Al knocked out of GaAs at +1% strain | PBEsol with the dimer method | barrier for return to the original site 0.440 eV
Cd recoil in GaP | PBEsol with the dimer method | barrier for return to the original site 0.273 eV